Computed values

- monoclinic Cu4InGa3O8 in #12: MACE-MPA-0 (machine-learned potential) lowest Γ-point phonon frequency excluding acoustic modes (imaginary reported as negative) 43.87 cm-1
- tetragonal YSc2InN4 in #119, -1% uniaxial strain parallel to [110]: PET-OMat-S (machine-learned potential) E(ε) − E(0) 1.117 meV/atom, stress along the uniaxial loading direction (positive for tension) -2.841 GPa
- trigonal CdZnSSe in #156: LDA directionally averaged hole effective mass (harmonic mean) 0.254 m0
- Ru4CSi3 in R3: PET-OMAD-S (machine-learned potential) stiffness matrix element C44 74.77 GPa, Poisson's ratio (Hill) 0.319, longitudinal wave velocity of the polycrystalline aggregate 6.346 km s⁻¹, S-wave velocity of the polycrystalline material 3.272 km s⁻¹, ΘD (elastic) 472.0 K
- orthorhombic TiW2VSi4 in #25: PET-MAD-S 1.6 (machine-learned potential) (remark: doubtful: it relaxed to a cell whose proportions differ from the given one's by over 8%) V/N 15 Å³/atom
- rhombohedral Nb4ZrN5 in #166, in the unit cell of Hf4ZrN5: LDA average DOS within approximately ±0.2 eV of the Fermi level 0.471 states/eV per atom
- hexagonal Ca2SbH in #187, 6 GPa: LDA directionally averaged hole effective mass (harmonic mean) 0.972 m0
- cubic AuGa3 in #225: optB86b-vdW (remark: doubtful: it includes the strain energy of another functional's geometry) ΔEf 0.0 eV/atom